## adsorbate-free Mo(110), band of the C-C stretch of CH bonded to two C and two Mo (mixed with the bend of CH bonded to two C and three Mo; bend of CH bonded to two C and two Mo; one mode per cell) at the reacting site after the step Pt(MeCp)Me3 → Pt(MeCp)Me2* + Me*, slab model with a cell area of 1.1 nm²
DFT-PBEsol results
remark: other bonds also changed, which the equation doesn't show; the product may have lower forms
average bond length for the stretching mode: 1.529 Å